Simulation summary

formula  symmetry  method  result
FeCo2AlC  P4/mmm  r²SCAN  distance between the nearest cobalt and carbon atoms 1.85 Å; distance between the nearest iron and carbon atoms 1.88 Å; distance between the nearest iron and aluminum atoms 2.62 Å
SrZn₂Bi₂  Fmmm  r²SCAN+rVV10  shortest Zn–Zn bond length 2.37 Å; distance between the nearest zinc and bismuth atoms 2.91 Å; distance between the nearest strontium and bismuth atoms 3.67 Å